DFT results

EuB₆ [Pm-3m]
functional: DFT (r2SCAN)
μ_spin(Eu): 6.72 Bohr magnetons

K₂EuSiSe₅ [P2₁/c]
functional: r2SCAN+D3
μ_spin(Eu): 6.84 Bohr magnetons

EuGa₂Se₄ [Fddd]
functional: r2SCANh
μ_spin(Eu): 6.95 Bohr magnetons

monoclinic EuPO₄
functional: rev-vdW-DF2
μ_spin(Eu): 6.08 Bohr magnetons

cubic EuF₂
functional: vdW-DF-cx
μ_spin(Eu): 6.71 Bohr magnetons

EuCdGeSe₄ [Ama2]
functional: optB86b-vdW
μ_spin(Eu): 6.75 Bohr magnetons

rock-salt EuS
functional: vdW-DF2
μ_spin(Eu): 6.78 Bohr magnetons

EuMg₂Sb₂ [P-3m1]
functional: DFT (PBE)
μ_spin(Eu): 6.87 Bohr magnetons